First-principles data

crystal  symmetry  case  method  result
NiSbO3  R-3  start: HSE06  DFT (HSE06)  E_g (HSE06 starting point for G₀W₀) 1.31 eV
orthorhombic MoNPSe3  Amm2  -  r²SCAN+rVV10  calculated direct band gap 1.50 eV
Rh2RuTe6  Pnnm  -  r²SCAN+rVV10  mass per unit volume 8.41 g/cm3; energy above the lowest-energy combination of other phases 44 meV atom⁻¹; cohesive energy 4.12 eV/atom; electronic DOS g(E_F) 0.58 per eV per atom
hexagonal AsKSn  P63mc  -  r²SCAN+rVV10  formation energy -0.50 eV/atom